Simulation summary

[hybrid DFT (HSE06)] TlNa2PSe4 in I-42m, under 6 GPa (remark: without LO-TO splitting): highest optical phonon frequency at Γ = 455 1/cm
[DFT (r2SCAN)] HgCuAuGeS4 in I-4 (remark: without LO-TO splitting): highest optical phonon frequency at Γ = 354 1/cm
[DFT (PBEsol)] LaKSe2 in R-3m (remark: without LO-TO splitting): highest optical phonon frequency at Γ = 169 1/cm
[DFT (r2SCAN)] magnesium selenide in P42/mnm (remark: without LO-TO splitting): highest optical phonon frequency at Γ = 316 1/cm